First-principles data

Ru(tmm)(CO)3 adsorbed on Ru(10-15) precovered with 2.4 tmm per nm², 1.69 nm² cell, tmm: trimethylenemethane by r2SCAN+rVV10//rev-vdW-DF2 (remark: the same calculation in rev-vdW-DF2 missed its lab check on clean surfaces; a ligand is bound by another atom than usual; it may split as it lands) -> change in E$_{ads}$ with respect to the pristine surface (positive = less strongly bound) 1.51 eV